Q: What does r2SCAN give for a (100)-oriented surface of V5S4 (I4/m, No. 87) (remark: on (100), next to V)?
A: The r2SCAN E_act for surface dissociation of N2 (gas-phase initial state) is 1.68 eV, the DFT-r2SCAN reaction barrier for N2 dissociation from the adsorbed molecular precursor is 2.41 eV, the r2SCAN TS energy for N2 dissociation relative to the gas-phase molecule and clean surface is 1.680 eV and the r2SCAN dissociative adsorption energy of N2 (adjacent fragments) is 0.67 eV.